HfSi3C4 (space group Amm2, #38)
functional: MACE-MPA-0 (machine-learned potential)
lowest optical phonon at the zone centre (negative if imaginary): 95.04 cm⁻¹